According to rev-vdW-DF2, CH2CCH2 on the CH3-modified NiSi2(111) slab (silicon termination, initial CH3 surface density 5.2 per nm²) (periodic surface cell of 1.15 square nanometres) has a shortest bond from adsorbate C to surface Si of 1.95 Å, a shortest bond from adsorbate C to surface Ni of 2.09 Å, a C-H bond length within the adsorbate of 1.10 Å and a C-C bond length within the adsorbate of 1.51 Å.